Computed values

SrAuZnGe2 (I-4m2) by r²SCAN -> mean atoms-in-molecules (AIM) charge on Sr 1.41 e, mean atoms-in-molecules (AIM) charge on Au -0.80 e, mean atoms-in-molecules (AIM) charge on Zn 0.26 e, mean atoms-in-molecules (AIM) charge on Ge -0.43 e
Mg8Ni2Ir (C2/m) by r²SCAN -> computed electronic band gap 0.0 eV
CaLaCrTiO6 (Pc) by r2SCAN+U -> effective mass of holes in the b direction 2.7 mₑ, hole effective mass along [100] 2.9 mₑ
Hf2Zr2O (P4/mmm) by r²SCAN -> shortest Hf–O distance 2.22 angstrom, shortest Zr–O distance 2.28 angstrom, shortest Hf–Zr distance 3.18 angstrom
Rh2CrAl (P4/mmm) by r²SCAN -> net magnetization 0.0 μB per atom
Cs3GeAsSe5 (P21/c) by r2SCAN+rVV10 -> effective mass of holes in the b direction 6.6 mₑ, hole mass 23° off [10−1] 11 mₑ, hole mass 27° off [101] 14 mₑ
Pd2CuGa (P4/mmm) by r²SCAN -> L* (CIELAB colour) 82, CIE 1976 a* coordinate 0.00, b* value 5, metric chroma C*_ab 5
Pt5Ag (P4/mmm) by r²SCAN -> mass density 19.2 g/cc
RbCeAlS4 (P21/m) by r2SCAN+rVV10 -> principal EFG component V_zz at the Rb site 2.60 ×10²¹ V/m², Rb quadrupolar asymmetry parameter η_Q 0.73, abs(C_Q) for Rb 8.40 MHz, highest Rb NQR frequency 4.56 MHz, principal EFG component V_zz at the Al site -1.27 ×10²¹ V/m², Al quadrupolar asymmetry parameter η_Q 0.69
K2CeO3 (C2/m) by r²SCAN -> r2SCAN band gap before spin-orbit correction 2.62 eV
Tl3SrMn2Cl9 (P-3m1) by HSE06 -> largest unsigned sphere-projected magnetic moment among manganese sites 4.43 μ_B
MnAgAuAl (F-43m), 197Au Mössbauer spectroscopy by r²SCAN -> Au quadrupole splitting 0.00 mm/s
Ca3Zn4P2 (P-62m) by r²SCAN -> bare Drude plasma energy 2.94 eV, lowest unscreened intraband plasma energy over electric-field directions 1.85 eV, lowest bulk plasmon energy 0.92 eV, interband absorption edge 0.92 eV, width Δ(ħω) of the transparency band above the plasmon 0.00 eV, solar-weighted absorptance of an optically thick sample 51 %
Ba2LuTcO6 (Fm-3m) by r²SCAN -> formation enthalpy -2.9 eV/atom
SrNi (Cmcm) by r²SCAN -> Im ε_inter at ħω = 3 eV 9.2, Im ε_inter at ħω = 5 eV 2.7
AgCuPO4 (I-4) by r²SCAN -> m_e* in the ab plane 4.1 mₑ, m_e*[001] 3.9 mₑ
La2RhZn3Ga4 (P-4m2) by r²SCAN -> number of 5d electrons per lanthanum atom in filled states 2.3, DOS-weighted average of E − E_F over occupied La 5d states -2.29 eV, number of 4f electrons per lanthanum atom in filled states 0.2, DOS-weighted average of E − E_F over occupied La 4f states -1.60 eV, number of 4d electrons per rhodium atom in filled states 8.4, DOS-weighted average of E − E_F over occupied Rh 4d states -2.24 eV
RbCaCuH4 (P21/m) by r²SCAN -> bulk modulus B 24 GPa
RbNa3SnO4 (I41/a) by r²SCAN -> mean atoms-in-molecules (AIM) charge on Rb 0.83 e, mean atoms-in-molecules (AIM) charge on Na 0.86 e, mean atoms-in-molecules (AIM) charge on Sn 2.25 e, mean atoms-in-molecules (AIM) charge on O -1.42 e
Cd7(HPO4)2(PO4)2(SeO3)2 (P21/c) by r²SCAN -> E_hull 0.0 meV atom⁻¹, cohesion energy 4.27 eV/atom, mass density 4.84 g/cc
Y6As5P (C2/m) by r²SCAN -> principal EFG component V_zz at the P site 0.01 ×10²¹ V/m²
BaZnGaAl2 (I4mm) by r²SCAN -> shear modulus 40.2 GPa, Young's modulus 97.5 GPa, Poisson's ratio (μ) 0.21, mass density 4.88 g/cc, inverse volume compressibility 56.6 GPa, universal anisotropy factor A_U 0.78
Sc4PtCu2Zn (R-3m) by r²SCAN -> principal EFG component V_zz at the Cu site 0.50 ×10²¹ V/m², Cu quadrupolar asymmetry parameter η_Q 0.00, abs(C_Q) for Cu 2.66 MHz, highest Cu NQR frequency 1.33 MHz, principal EFG component V_zz at the Zn site -1.35 ×10²¹ V/m², Zn quadrupolar asymmetry parameter η_Q 0.00
Am3SbTe2 (Immm) by r2SCAN+rVV10 -> shortest Am–Sb distance 3.16 angstrom, shortest Am–Te distance 3.19 angstrom